DFT results

Q: What does r2SCAN give for a Ta_La center in hexagonal La2O3 [P-3m1] (remark: the spin is unsure)?
A: The μ_Ta in the PAW sphere at defect charge state q = -3 is 0.24 Bohr magnetons.

Q: What does r2SCAN+rVV10 give for interstitial Ta in In4AsP3 [P-43m] (an ordered alloy) (remark: the spin is unsure; a lower state may be missing)?
A: The μ_Ta in the PAW sphere at defect charge state q = +2 is 0.51 Bohr magnetons.